With rev-vdW-DF2, we obtain for Br2 on Si-terminated tetragonal MoSi2(112) a shortest adsorbate-to-substrate Br–Si bond distance of 2.30 Å and a Br–Br bond length in the adsorbate of 2.73 Å.